| Crystal | System | Theory | Remark | Result |
|---|---|---|---|---|
| 3C-SiC (space group F-43m) with 1.56% of the C atoms replaced by Tl (7.6×10²⁰ cm⁻³) | periodic neutral impurities, r2SCAN lattice of the undoped host | r2SCAN | not checked against measurements | direction-averaged linear strain of the lattice at zero stress 0.583 %; ratio of linear lattice strain to dopant concentration, ε/N 7.71 Å3; calculated bandgap shift caused solely by the dopants' lattice strain 0.011 eV |
| GaAlAs2 (P-4m2) with C on 12.5% of the Al sites (1.4×10²¹ cm⁻³) | ordered alloy, periodic array of neutral dopants, at the undoped r2SCAN lattice | r2SCAN | not checked against measurements | direction-averaged linear strain of the lattice at zero stress -0.873 %; c-axis lattice strain upon cell relaxation -0.835 %; lattice strain ε_⊥c for an unconstrained cell -0.892 %; ratio of linear lattice strain to dopant concentration, ε/N -6.38 Å3; calculated bandgap shift caused solely by the dopants' lattice strain 0.083 eV |
| diamond (Fd-3m) with Te on 3.12% of the C sites (5.5×10²¹ cm⁻³) | periodic array of neutral dopants, at the undoped r2SCAN lattice, site symmetry 3m | r2SCAN | another form is close in energy, and other methods may prefer it | direction-averaged linear strain of the lattice at zero stress 3.598 %; ratio of linear lattice strain to dopant concentration, ε/N 6.49 Å3 |